titanium chromium nitride (Ti4CrN5) (I4/mmm, tetragonal) by PBEsol (remark: not the ground state) → mean atomic volume 9.1 Å3/atom